DFT results

crystal & space group & case & theory & remark & electron affinity [eV] & measured \\
\hline
VOBr2 & Immm & sheet, 3 layers & r²SCAN+D3(BJ) & - & 6.4 & - \\
Rb2TeO2F4 & - & thin (110)-oriented layer, ~10 Å thick ({10-10} of the parent hexagonal lattice), outermost Rb replaced by Cs & PBEsol & - & 2.2 & - \\
HgZnSeTe & P3m1 & (11-20)-oriented surface, film 8.6 angstroms in thickness & PBEsol & - & 4.2 & - \\
Ba2CdAsBi & Cmc21 & (110) surface, 9.1 Å film & LDA & - & 1.7 & - \\
In2O3 & Pbcn & (010) surface, 5.5 Å film & HSE06@PBE & - & 5.6 & In2O3 (Ia-3): electron affinity 4.5 eV \\
Bi2Sb2S3Te3 & - & neutral S vacancy (V_{S}) (next to 1 Bi and 2 Sb) in a sheet, 20-atom simulation cell & r2SCAN & - & 4.4 & - \\
Rb2NiSb2 (rubidium nickel antimonide) & Cmcm & (1 0 0)-oriented surface, film 7.3 angstroms in thickness & LDA & - & 2.1 & - \\
Zr3S2Se4 & C2/m & 2D slab, thickness 1 layer & rVV10 & - & 5.3 & - \\
MgSnGe2O6 & C2/c & (0 0 1)-oriented surface, film 5.4 angstroms in thickness & HSE06 & - & 2.4 & - \\
Sr2Zn3O5 (strontium zinc oxide) & Immm & (0 1 0)-oriented surface, film 8.4 angstroms in thickness & r2SCAN & - & 2.6 & - \\
CdZn3S4 (cadmium zinc sulfide) & R3m & (11-20)-oriented surface, film 5.8 angstroms in thickness & HISS & - & 3.2 & - \\
MgZn2N2 & P-3m1 & (11-20) surface, 8.3 Å film & r2SCAN & - & 4.4 & - \\
intermetallic YCoSn & Pnma & (1 0 0)-oriented surface, film 3.6 angstroms in thickness & r²SCAN+rVV10 & - & 3.4 & - \\
Al3AsSb2 & I-4m2 & (100) surface, 10.6 Å film & HISS & - & 4.3 & - \\
CsSnS3 (cesium tin sulfide) & P-1 & (1 1 0)-oriented surface, film 10.8 angstroms in thickness & HISS & - & 2.7 & - \\
KScSe2 & - & (11-20) film, about 14 Å thick (on the ordered crystal's own axes), with Cs for the outermost K & r2SCAN & - & 2.0 & - \\
ZnPo & F-43m & (1 1 0)-oriented surface, film 6.7 angstroms in thickness & PBEsol & - & 3.7 & - \\
KNaTeBr6 & P312 & (11-20) surface, 7.3 Å film & EV93 & - & 4.0 & - \\
In2Ga2P3As & Cm & (010) surface, 6.0 Å film & HSE06 & - & 4.2 & - \\
NiWO4 & P2/c & (110) surface, 10.6 Å film & PBEsol & not the ground state & 6.9 & - \\
ScGaN2 & C2/m & (010) surface, 6.2 Å film & PBEsol & doubtful: the cells may differ in a second way, such as a distortion that only some of them made, so their differences needn't come from the stated change & 3.4 & - \\
Ba2CuP2O8 & - & thin (001)-oriented layer, ~13 Å thick, outermost O replaced by S & HSE06 & - & 5.8 & - \\
CaZrO3 & R-3 & (0001) surface, 10.1 Å film & r2SCAN & - & 0.4 & - \\
In4P3Sb & - & (11-20) film, about 11 Å thick ({110} on the underlying cubic axes), with Bi for the outermost Sb & r2SCAN & - & 3.8 & - \\
Li4SrAs2 (lithium strontium arsenide) & R-3m & (11-20)-oriented surface, film 10.9 angstroms in thickness & PBEsol & - & 3.0 & - \\
B7N4P3 & Cm & 2D slab, thickness 1 layer & HSE06+D3 & - & 2.7 & - \\
BaMgF4 (barium magnesium fluoride) & Cmcm & (0 1 0)-oriented surface, film 7.2 angstroms in thickness & r²SCAN-L & - & 1.1 & - \\
Sr2NbN3 & C2/c & (001) surface, 18.7 Å film & TASK & - & 0.8 & - \\
Sr6SeTe5 & C2/m & (0 1 0)-oriented surface, film 20.8 angstroms in thickness & PBEsol & - & 2.9 & - \\
Pb4SnS5 & C2/m & (010) surface, 8.3 Å film & r2SCAN & - & 3.2 & - \\
KPdH (potassium palladium hydride) & Cmcm & (1 0 0)-oriented surface, film 10.9 angstroms in thickness & LDA & - & 2.7 & - \\
HfZrSnS6 (hafnium zirconium tin sulfide) & - & Ti-on-Sn substitution (Ti_{Sn}) in a sheet, 1 out of 4 & PBEsol & - & 5.8 & - \\